Calculated properties

compound	space group	system	theory	DMFT plasma frequency from the optical conductivity below 0.5 eV [eV]
Ti3VN4	Pm-3m	double counting: fixed, bands: r2scan, kelvin: 600, wavelength: 5000	r²SCAN+DMFT at 600 K with no U on the anions and a fixed double counting, paramagnetic, from the conductivity under 0.5 eV	5.93
PrMn2Si2	I4/mmm	-	r²SCAN+DMFT at 600 K with a fixed double counting, paramagnetic, from the conductivity under 0.5 eV	3.02